1. rhombohedral RhCr2N (11-20) surface (R3m, rhombohedral), film 5.4 angstroms in thickness: r2SCAN+rVV10 (remark: doubtful) calculated band gap 0.00 eV
2. HfZr4Se10 (C2/m): HSE06+D3 calculated band gap 1.02 eV
3. hexagonal CoRu4Mo (11-20) surface (P-6m2, hexagonal), film 6.7 angstroms in thickness: r²SCAN calculated band gap 0.00 eV
4. rhombohedral Al3GaPSb3 (11-20) surface (R3m, rhombohedral), film 8.5 angstroms in thickness: r²SCAN calculated band gap 1.15 eV
5. tetragonal Ag4Au4Pd (I4/mmm, tetragonal): HSE calculated band gap 0.00 eV
6. GaZnPdRh, thin (110)-oriented layer, around 8 angstroms thick, outermost gallium swapped out for tin: GGA-PBEsol calculated band gap 0.00 eV
7. triclinic Mg6Y4Si3Ge (P1, triclinic): HSE calculated band gap 0.00 eV
8. orthorhombic Mo3Nb2Ta (100) surface (Cmm2, orthorhombic), film 9.6 angstroms in thickness: HSE calculated band gap 0.00 eV
9. ScZrInGa (P4mm), (110) surface, 4.3 Å film: GGA-PBEsol calculated band gap 0.00 eV
10. monoclinic Nb6Ti2Zr (110) surface (C2/m, monoclinic), film 8.3 angstroms in thickness: WC calculated band gap 0.00 eV
11. C49 zirconium disilicide (100) surface, film 9.2 angstroms in thickness: GGA-PBEsol calculated band gap 0.00 eV; vs measured: bulk ZrSi2 (Cmcm): band gap 0 eV (metallic, no gap)
12. RaCd2P2 (I4/mmm): GGA-PBEsol (remark: doubtful: the gap is so narrow that the bands may be crossed or inverted) calculated band gap 0.11 eV
13. tetragonal Nb2Si (I4/mcm, tetragonal): HSE12s calculated band gap 0.00 eV
14. hexagonal Ga3NiIr2Ti3 (P-62m, hexagonal): r2SCAN+rVV10 calculated band gap 0.00 eV
15. AgBS2, thin (001)-oriented layer, ~9 Å thick, indexed on the ordered crystal's axes: HSE12 calculated band gap 3.09 eV
16. hexagonal Rh3ZrGe2 (10-10) surface (P6_3/mmc, hexagonal), film 7.3 angstroms in thickness: LDA calculated band gap 0.00 eV
17. cubic InMgSrBa (F-43m, cubic): r²SCAN calculated band gap 0.00 eV
18. tetragonal NbTi2CN2 (110) surface (I4/mmm, tetragonal), film 8.6 angstroms in thickness: HSE12 calculated band gap 0.00 eV
19. tetragonal GeSi2 (110) surface (I4_1/amd, tetragonal), 9.6 Å layer with hydrogen surface passivation: HSE calculated band gap 1.92 eV
20. alpha-PbO2-type magnesium fluoride (010) surface, film 5.6 angstroms in thickness: HSE calculated band gap 8.50 eV; vs measured: bulk MgF2 (P42/mnm): band gap 12.2 eV
21. monoclinic Pt3Zr2Se10 (C2/m, monoclinic): HSEsol+SOC calculated band gap 0.84 eV
22. rhombohedral PtSn2S6 (R-3, rhombohedral), nanosheet, layer number N = 1: TASK calculated band gap 2.72 eV
23. La3CoAl3Sn2 (P-62m): HSE12s calculated band gap 0.00 eV
24. rhombohedral AgV3S6 (11-20) surface (R-3, rhombohedral), film 5.5 angstroms in thickness: HSE (remark: doubtful) calculated band gap 0.42 eV